Simulation summary

compound & symmetry & method & mean Pd–neighbor distance (6 nearest neighbors) [Å] & mean Ni–neighbor distance (6 nearest neighbors) [Å] \\
\hline
Ti5Ni2PdSi8 & Pm & GGA-PBEsol & 2.471 & 2.395 \\